First-principles data

GaAlB2N4 (Cm), -1% biaxial strain in the (100) plane by DFT-LDA → computed smallest valence-to-conduction band gap at the same k-point 4.079 eV